HSE06 hybrid DFT gives Ti substituting for Hf complexed with Sr substituting for Hf in HZO (Pc) (an ordered alloy, in its lowest form at each charge) (remark: the pair may not be bound; the supercell may bias an open shell's anisotropy; its two charges lie on unlike sites or axes; not checked against measurements) a transition level above the valence band top at a hydrostatic volume change of -1.5% (-3/-4) of 5.460 eV, a transition level above the valence band top at a hydrostatic volume change of +1.5% (-3/-4) of 5.280 eV, a transition level above the valence band top at -2% biaxial strain in the (001) plane (-3/-4) of 5.353 eV, a transition level above the valence band top at -1% strain under uniaxial stress along [100] (-3/-4) of 5.344 eV and a transition level above the valence band top at +1% strain under uniaxial stress along [100] (-3/-4) of 5.395 eV. HSE06 hybrid DFT gives Be on Si's site next to Be on Si's site in 4H-SiC (P63mc) (in its lowest form at each charge) (remark: the pair may not be bound; not checked against measurements) a transition level above the valence band top at a hydrostatic volume change of -1.5% (-1/-2) of 0.869 eV, a transition level above the valence band top at a hydrostatic volume change of +1.5% (-1/-2) of 0.886 eV, a transition level above the valence band top at -2% biaxial strain in the (001) plane (-1/-2) of 0.822 eV, a transition level above the valence band top at +2% biaxial strain in the (001) plane (-1/-2) of 0.843 eV, a transition level above the valence band top at -1% strain under uniaxial stress along [100] in the most favourable orientation (-1/-2) of 0.767 eV and a transition level above the valence band top at +1% strain under uniaxial stress along [100] in the most favourable orientation (-1/-2) of 0.824 eV.